Q: What does HSE06 give for a (0 1 0)-oriented surface of Al2O3 (aluminum oxide) [C2/c] (t_film = 5.7 Å)?
A: The computed VBM–CBM gap is 5.1 eV.
Experimentally, bulk Al2O3 (phase not stated) has a band gap of 8.7 eV (approximate value).

Task: estimate the HSE06 result for Ge3O4 [Pbam].
Answer: computed VBM–CBM gap 2.4 eV

Task: estimate the N12-SX result for a two-dimensional crystal of PbInClI2 [Cmcm] (thickness of 2 layers).
Answer: computed VBM–CBM gap 3.0 eV

Task: estimate the vdW-DF2 result for a (1 0 0)-oriented Ni2YLa2B2N3 surface [I4/mmm] (t_film = 7.3 Å).
Answer: computed VBM–CBM gap 0.0 eV

Q: What does r²SCAN give for Al3NiTi2 [P63/mmc]?
A: The computed VBM–CBM gap is 0.0 eV.

Q: What does HISS give for a (1 1 0)-oriented AgKCsSb surface [Ama2] (t_film = 5.1 Å)?
A: The computed VBM–CBM gap is 0.7 eV.

Q: What does HSE06 give for a (001) film of CoNi2Al2 (about 7 Å thick (on the ordered crystal's own axes), with Cu for the outermost Ni)?
A: The computed VBM–CBM gap is 0.0 eV.

Task: estimate the GGA-PBEsol result for CrAs2 (chromium diarsenide) [Cmc21].
Answer: computed VBM–CBM gap 0.0 eV

Task: estimate the BEEF-vdW result for BaPdTe [I41md].
Answer: computed VBM–CBM gap 0.4 eV

Task: estimate the HSE06 result for a (1 0 1)-oriented NbTi4Ge3 surface [I4/mcm] (t_film = 9.0 Å).
Answer: computed VBM–CBM gap 0.0 eV

Q: What does HSE06 give for the (101) surface of NaPoSe2 [I41/amd] (5.3 Å film)?
A: The computed VBM–CBM gap is 0.0 eV.

Task: estimate the r2SCAN+rVV10 result for the (11-20) surface of MgLu2TiO6 [R-3] (10.9 Å film).
Answer: computed VBM–CBM gap 3.7 eV

Q: What does EV93 give for Ga3Al2P5 [Imm2]?
A: The computed VBM–CBM gap is 2.1 eV.

Q: What does HISS give for the (110) surface of HfV2O6 [C2/m] (12.9 Å film)?
A: The computed VBM–CBM gap is 4.0 eV.

Task: estimate the r2SCAN+SOC result for a (11-20)-oriented AlCu2Ba surface [R-3m] (t_film = 12.8 Å).
Answer: computed VBM–CBM gap 0.0 eV

Q: What does PBE0-1/3 give for HfTeHI [R3m]?
A: The computed VBM–CBM gap is 3.1 eV.

Q: What does HSE06 give for MgBaAsF [P4/nmm]?
A: The computed VBM–CBM gap is 2.2 eV.

Task: estimate the optB88-vdW result for a sheet of Te2O3F2 [P-1] (1 layer).
Answer: computed VBM–CBM gap 3.6 eV

Task: estimate the HSE06 result for Cs2TeO2F4 [C2/m].
Answer: computed VBM–CBM gap 5.2 eV

Task: estimate the HISS result for a (1 0 0)-oriented YHOSe surface [P21/m] (t_film = 10.3 Å).
Answer: computed VBM–CBM gap 3.6 eV

Q: What does HSE03 give for TiRbSe2 [C2/c]?
A: The computed VBM–CBM gap is 1.6 eV.

Q: What does r²SCAN give for a (0 1 0)-oriented Mo4W2Ta surface [Cm] (t_film = 6.3 Å)?
A: The computed VBM–CBM gap is 0.0 eV.

Q: What does HSE12 give for a thin (010)-oriented layer of MgTe (magnesium telluride) (around 14 angstroms thick, outermost tellurium swapped out for sulfur)?
A: The computed VBM–CBM gap is 3.0 eV.

Task: estimate the HSE03 result for a (1 0 0)-oriented K2CsAsO4 surface [I-42m] (t_film = 9.6 Å).
Answer: computed VBM–CBM gap 4.1 eV